Relaxed structures from a DFT study of the reaction C3H8(g) → CH(CH3)2* + H* (dissociative adsorption; CH(CH3)2 goes to the Al atom and H to the N atom) at two bonded surface atoms (bare Al and bare N) on clean AlN(10-10)

They can include metastable forms and reference structures, such as a clean host or a free molecule. Learned potentials proposed many of the starting structures, and made any amorphous part.

A slab (Al48C3H24N48), relaxed in r2SCAN+rVV10 with the first 48 atoms held:
123
Lattice="12.4152 0 0 0 9.9456 0 0 0 25" pbc="T T F"
H 0 4.48 6
H 3.104 4.48 6
H 6.208 4.48 6
H 9.311 4.48 6
H 0 9.453 6
H 3.104 9.453 6
H 6.208 9.453 6
H 9.311 9.453 6
H 0 2.213 6.542
H 3.104 2.213 6.542
H 6.208 2.213 6.542
H 9.311 2.213 6.542
H 0 7.186 6.542
H 3.104 7.186 6.542
H 6.208 7.186 6.542
H 9.311 7.186 6.542
Al 0 0 7.501
Al 3.104 0 7.501
Al 6.208 0 7.501
Al 9.311 0 7.501
N 0 1.898 7.501
N 3.104 1.898 7.501
N 6.208 1.898 7.501
N 9.311 1.898 7.501
Al 0 4.973 7.501
Al 3.104 4.973 7.501
Al 6.208 4.973 7.501
Al 9.311 4.973 7.501
N 0 6.871 7.501
N 3.104 6.871 7.501
N 6.208 6.871 7.501
N 9.311 6.871 7.501
Al 1.552 2.486 8.397
Al 4.656 2.486 8.397
Al 7.76 2.486 8.397
Al 10.863 2.486 8.397
N 1.552 4.385 8.397
N 4.656 4.385 8.397
N 7.76 4.385 8.397
N 10.863 4.385 8.397
Al 1.552 7.459 8.397
Al 4.656 7.459 8.397
Al 7.76 7.459 8.397
Al 10.863 7.459 8.397
N 1.552 9.357 8.397
N 4.656 9.357 8.397
N 7.76 9.357 8.397
N 10.863 9.357 8.397
N 1.556 1.877 10.181
N 4.656 1.874 10.177
N 7.756 1.877 10.182
N 10.865 1.875 10.18
Al 1.552 4.936 10.196
Al 4.656 4.936 10.196
Al 7.758 4.936 10.197
Al 10.863 4.937 10.197
N 1.55 6.847 10.177
N 4.656 6.847 10.177
N 7.76 6.847 10.177
N 10.863 6.848 10.178
Al 1.552 9.913 10.196
Al 4.656 9.913 10.195
Al 7.759 9.913 10.196
Al 10.864 9.911 10.198
Al 0.004 2.481 11.047
Al 9.311 2.482 11.045
Al 0 7.455 11.044
Al 3.103 7.454 11.041
Al 6.208 7.454 11.042
Al 9.311 7.454 11.044
Al 3.112 2.481 11.058
Al 6.199 2.481 11.058
N -0.001 4.365 11.088
N 3.103 4.366 11.084
N 6.208 4.365 11.087
N 9.311 4.366 11.09
N 0.001 9.34 11.091
N 3.103 9.338 11.085
N 6.207 9.338 11.087
N 9.311 9.339 11.09
N 0.004 1.853 12.886
N 3.114 1.855 12.885
N 6.199 1.855 12.892
N 9.313 1.852 12.881
Al 3.107 4.922 12.95
N 3.1 6.825 12.872
N 6.211 6.824 12.875
N 9.311 6.825 12.88
N 12.414 6.826 12.879
Al 3.103 9.899 12.949
Al 0.001 4.925 12.957
Al 6.2 4.921 12.956
Al 9.309 4.924 12.961
Al 0.002 9.899 12.963
Al 6.207 9.898 12.952
Al 9.311 9.898 12.962
Al 1.562 2.591 13.529
Al 7.757 2.592 13.518
Al 10.865 2.595 13.522
Al 1.552 7.565 13.518
Al 4.655 7.555 13.513
Al 7.758 7.566 13.52
Al 10.863 7.566 13.521
Al 4.655 2.585 13.611
N 1.553 4.345 13.724
N 7.756 4.341 13.731
N 10.863 4.344 13.73
N 4.652 4.353 13.728
N 1.555 9.314 13.734
N 4.654 9.304 13.724
N 7.757 9.315 13.732
N 10.864 9.315 13.733
H 4.608 1.143 15.161
H 2.605 2.827 15.714
H 5.032 2.789 15.917
C 4.496 1.836 16.024
H 2.474 1.129 16.229
C 3.03 2.06 16.383
H 5.022 1.274 16.8
C 2.853 2.564 17.809
H 1.802 2.743 18.037
H 3.393 3.501 17.959
H 3.236 1.836 18.527

A slab (Al48C3H24N48), relaxed in r2SCAN+rVV10 with the first 48 atoms held:
123
Lattice="12.4152 0 0 0 9.9456 0 0 0 25" pbc="T T F"
H 0 4.48 6
H 3.104 4.48 6
H 6.208 4.48 6
H 9.311 4.48 6
H 0 9.453 6
H 3.104 9.453 6
H 6.208 9.453 6
H 9.311 9.453 6
H 0 2.213 6.542
H 3.104 2.213 6.542
H 6.208 2.213 6.542
H 9.311 2.213 6.542
H 0 7.186 6.542
H 3.104 7.186 6.542
H 6.208 7.186 6.542
H 9.311 7.186 6.542
Al 0 0 7.501
Al 3.104 0 7.501
Al 6.208 0 7.501
Al 9.311 0 7.501
N 0 1.898 7.501
N 3.104 1.898 7.501
N 6.208 1.898 7.501
N 9.311 1.898 7.501
Al 0 4.973 7.501
Al 3.104 4.973 7.501
Al 6.208 4.973 7.501
Al 9.311 4.973 7.501
N 0 6.871 7.501
N 3.104 6.871 7.501
N 6.208 6.871 7.501
N 9.311 6.871 7.501
Al 1.552 2.486 8.397
Al 4.656 2.486 8.397
Al 7.76 2.486 8.397
Al 10.863 2.486 8.397
N 1.552 4.385 8.397
N 4.656 4.385 8.397
N 7.76 4.385 8.397
N 10.863 4.385 8.397
Al 1.552 7.459 8.397
Al 4.656 7.459 8.397
Al 7.76 7.459 8.397
Al 10.863 7.459 8.397
N 1.552 9.357 8.397
N 4.656 9.357 8.397
N 7.76 9.357 8.397
N 10.863 9.357 8.397
N 1.555 1.877 10.18
N 4.655 1.874 10.177
N 7.755 1.877 10.181
N 10.862 1.875 10.179
Al 1.553 4.936 10.196
Al 4.656 4.936 10.197
Al 7.759 4.936 10.196
Al 10.863 4.937 10.197
N 1.551 6.847 10.177
N 4.656 6.848 10.177
N 7.761 6.847 10.176
N 10.864 6.848 10.178
Al 1.552 9.913 10.196
Al 4.656 9.912 10.195
Al 7.759 9.913 10.196
Al 10.863 9.91 10.198
Al 0.001 2.482 11.044
Al 9.309 2.482 11.046
Al 0 7.454 11.045
Al 3.103 7.454 11.042
Al 6.209 7.454 11.042
Al 9.311 7.454 11.045
Al 3.112 2.481 11.057
Al 6.198 2.481 11.06
N 0 4.366 11.09
N 3.103 4.365 11.085
N 6.209 4.365 11.084
N 9.312 4.366 11.089
N 0.001 9.338 11.09
N 3.104 9.338 11.087
N 6.208 9.339 11.086
N 9.311 9.339 11.09
N 3.111 1.854 12.887
N 6.195 1.856 12.891
N 9.309 1.853 12.882
N 12.413 1.852 12.88
N 0.001 6.826 12.881
N 3.099 6.824 12.873
N 6.213 6.824 12.872
N 9.312 6.826 12.88
Al 0.002 4.924 12.962
Al 3.11 4.922 12.952
Al 6.204 4.921 12.951
Al 9.31 4.924 12.96
Al 0.001 9.898 12.962
Al 3.106 9.898 12.953
Al 6.207 9.898 12.952
Al 9.31 9.898 12.962
Al 1.554 2.591 13.515
Al 7.753 2.591 13.521
Al 10.862 2.594 13.522
Al 1.553 7.567 13.52
Al 4.657 7.55 13.514
Al 7.759 7.566 13.52
Al 10.864 7.566 13.523
Al 4.649 2.586 13.619
N 1.556 4.34 13.73
N 7.758 4.341 13.729
N 10.864 4.343 13.73
N 4.658 4.356 13.723
N 1.555 9.316 13.735
N 4.657 9.299 13.724
N 7.757 9.316 13.733
N 10.863 9.315 13.732
H 4.789 1.234 15.123
H 3.981 2.774 15.747
C 4.538 1.86 16.012
H 6.387 3.006 16.134
H 2.766 0.62 16.242
C 5.831 2.258 16.71
C 3.629 0.947 16.826
H 6.467 1.384 16.866
H 4.173 0.051 17.128
H 3.278 1.459 17.723
H 5.618 2.702 17.684
